We ran DFT (PBEsol) on zinc blende HfC and found that its shear modulus (Hill average) is 21.52 GPa, its Young's modulus (Hill average) is 61.89 GPa and its energy relative to the rocksalt structure is 740.7 meV/atom. When HfC (Fm-3m) is measured, the shear modulus is 193 GPa (300 K). When HfC (rock salt, Fm-3m) is measured, the Young's modulus is 424 GPa.
We ran PET-OMat-S (machine-learned potential) on PdPtCo2O4 (space group C2/m) and found that its shear modulus (Hill average) is 93.46 GPa and its Young's modulus (Hill average) is 240.4 GPa.